Calculated properties

| Formula | Space group | Case | Method | Remark | Result |
|---|---|---|---|---|---|
| pre-reactive complex of the gas-phase protonolysis reaction Nb(N(CH3)2)5 + H2O2 -> Nb(N(CH3)2)4(OOH) + HN(CH3)2 | - | singlet state | ωB97X-D3(BJ) | - | d(Nb–N) for the bond broken by the reaction 2.13 Å; Mayer bond index of the Nb-N bond that the reaction cleaves 0.66; d(H–O) for the bond broken by the reaction 1.01 Å; Mayer bond index of the H-O bond that the reaction cleaves 0.87; d(Nb–O) for the bond formed by the reaction 2.52 Å; Mayer bond order of the Nb–O bond formed in the reaction 0.42 |
| In2O3 in the amorphous phase | - | In atom (with a share of the trapped electrons; neighbours O at 2.05, 2.13 and 2.23 Å; nearest metal In at 3.00 Å; 4.37 Å from the defect) at interstitial H (charge -1; as a hydroxyl; nearest metals In at 2.3 Å, In at 2.6 Å, In at 2.7 Å, In at 2.9 Å and In at 3.0 Å) | HSE06 on r2SCAN geometries | such values missed their lab check, which had only other elements; a learned potential made the glass; metals trap two of the electrons, and in HSE06 such forms are almost never as stable as charge +1; includes a lasting rearrangement of the glass | ¹¹⁵In quadrupolar coupling constant C_Q -308 MHz; quadrupole asymmetry parameter η 0.55 |
| B interstitial near the amorphous Al2O3/amorphous InGa3Zn2O8 interface | - | 1.4 Å into the amorphous InGa3Zn2O8 from interface 2, bonded to 4 O at charge +3, bonded to 1 Ga + 2 O at charge +1 | r2SCAN | one site in one model; one charge is only metastable; the glass itself may hold the carrier; includes a wider rearrangement of the stack; the defect moves or rebonds away from this site; not converged with the cell's size; an unsure charge correction; its depth differs with its charge; the same calculation in HSE06 missed its lab check | (+3/+1) charge transition level above the a-InGa3Zn2O8 VBM 2.40 eV |
| reaction SiCl* + H* → HCl* + Si* on Si-terminated tetragonal MoSi2(112) precovered with 14.5 O per nm² | - | slab area 1.24 × 10⁻¹⁴ cm² per cell | optB88-vdW//rev-vdW-DF2 | not checked against measurements; the surface itself rearranges; the layer rearranges into a higher form than its reference, and a lower one may exist; the layer has a lower arrangement that the search missed; may include a further rebuilding of the surface | ΔEr (each adsorbed species calculated separately) 1.96 eV |
| amorphous In-Ga-Zn-O (In:Ga:Zn = 1:1:4) | - | O atom (neighbours Ga at 1.84 Å (which has 4 O), Zn at 1.95 Å (4 O), Zn at 1.98 Å (5 O), Zn at 2.29 Å (4 O); 3.01 Å from the defect) at interstitial H (charge -1; as H on metal; nearest metals Zn at 1.6 Å, Zn at 1.7 Å, In at 2.9 Å, In at 2.9 Å and Zn at 3.0 Å) | r2SCAN ΔSCF | not checked against measurements; a learned potential made the glass; usually not the lowest form at this charge; without the cell's charged background, about 0.2 eV higher per unit of positive charge | O 1s BE shift vs. mean O BE of the defect-free film 0.30 eV |
| SiH4 on Ir(111) with 1.9 hfac nm⁻² preadsorbed | - | 1.61 nm² cell, hfac: hexafluoroacetylacetonate | optB88-vdW//rev-vdW-DF2 | the same calculation in rev-vdW-DF2 missed its lab check on clean surfaces; it may split as it lands | chemisorption or physisorption energy (negative if bound) -0.39 eV |
| atomic H adsorbed on Ni-terminated δ-Ni2Si(100) (axes b < a < c) precovered with 3.8 SiCl per nm² | - | 1.05 nm² cell | RPBE//rev-vdW-DF2 | the same calculation in rev-vdW-DF2 missed its lab check on clean surfaces | formation energy w.r.t. H2 gas -0.20 eV; adsorption energy relative to that on the clean surface (positive = destabilized) -0.02 eV |
| hydroxylated monoclinic HfO2(001), with 7.6 bridging OH per nm² | - | reaction O-H* + (O)2Zr(C5H5)(NMe2)* → (O)3Zr(C5H5)* + HNMe2 (later ligand exchange; following O-H* + ZrCp(NMe2)3 → O-Zr(C5H5)(NMe2)2* + HNMe2 and then O-H* + O-Zr(C5H5)(NMe2)2* → (O)2Zr(C5H5)(NMe2)* + HNMe2; the grafted Zr is bonded to three O of the surface), 1.06 nm² cell | r2SCAN+rVV10 | - | Hirshfeld charge on the reacting O atom in the transition state -0.39 e; Hirshfeld charge on the reacting H atom in the transition state 0.07 e; Hirshfeld charge on the reacting Zr atom in the transition state 0.96 e; Hirshfeld charge on the reacting N atom in the transition state -0.21 e; top of the slab's occupied states referenced to vacuum after the step once any gaseous product has left -5.88 eV |
| the reaction RhCl2* → RhCl* + Cl* on Rh(100) | - | - | rev-vdW-DF2 | this method missed its lab check | barrier height from the adsorbed reactant to the transition state 0.20 eV |
| borosilicate glass with four B to 15 Si (modelled as Si30B8O72) | - | one N2 molecule, at one cell's bottleneck, in a ring of 7 Si, 3 B and 10 O atoms, centred 2.42 Å from the nearest atom of the undisturbed glass, closest contact N to B 2.66 Å, at the transition state | r2SCAN+rVV10 | the glass is a bond-switching model | sum of the net Bader charges of the molecule's atoms -0.01 e; bond length of the molecule 1.112 Å; maximum atomic displacement of the glass 0.40 Å; glass strain energy 0.21 eV |
| zincblende BN | - | complex of a S dopant on a N site and a Be dopant on a B site, in the q = 0 charge state | r2SCAN | such values missed their lab check | initial-state N 1s core-level binding-energy shift relative to the perfect crystal, averaged over 3 atoms 2.0 Å from the defect center -1.00 eV; initial-state N 1s core-level binding-energy shift relative to the perfect crystal, averaged over 3 atoms 3.4 Å from the defect center 0.26 eV |
| the aqueous cleavage of the Si-N bond of Si(NH2)2(OH)-NHSiH3 (a cluster model of silicon nitride) by acid hydrolysis with H3O⁺ | - | 2 further explicit waters, etchant at 1 mol/L, associative path | PBE0-D3(BJ)/SMD//B3LYP-D4 | this method missed its lab check; in ωB97M-V/SMD it lies below a neighboring minimum, so is no barrier from that side | relative Gibbs energy of the third transition state (Si-O bond formation, 25 °C, separated reactants = 0) -38.7 kJ mol⁻¹ |
| monoclinic (P21/c) HfO2 with Mg on 3.12% of the cation sites and W on 3.12% of the cation sites | - | stress-free, one quasi-random Hf30MgWO64 cell | PBEsol | not checked against measurements | ΔE vs. Pca2_1 -58.5 meV per formula unit |
| β-Ga2O3 | C2/m | C on O's site next to Fe on Ga's site, in its lowest form at each charge | r2SCAN | the supercell may bias an open shell's anisotropy; not checked against measurements | lowest principal value of the force dipole tensor at defect charge q = +1, Fermi level at the top of the valence band (positive when it dilates the crystal) -4.9 eV; middle eigenvalue of the elastic dipole tensor, charge state +1, EF at the valence band maximum (positive for lattice expansion) 8.8 eV; maximum eigenvalue of the elastic dipole tensor Pij for q = +1 and EF = E_VBM (positive = expansive) 9.4 eV |
| InAl3P4 | P-43m | Y dopant on an In site, ordered alloy | r2SCAN | - | Bader charge on Y for defect charge state q = 0 1.85 e |
| gas-phase abstraction pathway from RhH(PF3)4 + OH to Rh(PF3)4 + H2O | - | - | ωB97M-V//ωB97X-D3(BJ) | this method missed its lab check on transition metals' reaction enthalpies | enthalpy of reaction at 298 K -171.1 kJ mol⁻¹; ΔG of reaction at 100 °C and 1 bar -180.0 kJ mol⁻¹; ΔG of reaction at 200 °C and 1 bar -182.2 kJ mol⁻¹; ΔG of reaction at 300 °C and 1 bar -184.2 kJ mol⁻¹; ΔG of reaction at 400 °C and 1 bar -186.1 kJ mol⁻¹ |